HfZrO4 (hafnium zirconium oxide) (space group Pc), F_O–F_O pair, polar orthorhombic phase, Hf and Zr in alternate (001) planes, charge +1, spin 1/2, on the O site with 1 Hf and 2 Zr at a mean 2.11 Å and the O site with 2 Hf and 1 Zr at a mean 2.11 Å, about C1 symmetry, nucleus: Hf with 7 O at 2.06 to 2.32 Å, 3.27 Å from the atom with the most spin | DD-PBE0 on HSE06 geometries (remark: hardly checked against measurements for such a metal; this charge is never the stable one; the isotropic part lacks core polarization) | isotropic component of the ¹⁷⁷Hf hyperfine tensor: -10.3 MHz | ¹⁷⁷Hf dipolar HFC A_dip (A∥ = A_iso + 2A_dip): 1.70 MHz
HfO2 (hafnium oxide) (space group Pca2_1), Y_Hf–Zr_Hf pair, charge +1, spin 1, about C1 symmetry, nucleus: Hf with 7 O at 2.02 to 2.18 Å, 2.18 Å from the atom with the most spin | PBEsol on HSE06 geometries (remark: the electron may be partly the host's own; the isotropic part lacks core polarization) | isotropic component of the ¹⁷⁷Hf hyperfine tensor: -11.0 MHz | ¹⁷⁷Hf dipolar HFC A_dip (A∥ = A_iso + 2A_dip): -0.22 MHz
zircon-type HfSiO4, Ti_Hf–V_Si pair, charge -3, spin 1/2, about Cs symmetry, nucleus: Hf with 8 O at 2.05 to 2.27 Å, 2.05 Å from the atom with the most spin | DD-PBE0 on HSE06 geometries (remark: the isotropic part lacks core polarization) | isotropic component of the ¹⁷⁷Hf hyperfine tensor: -9.63 MHz | ¹⁷⁷Hf dipolar HFC A_dip (A∥ = A_iso + 2A_dip): 2.49 MHz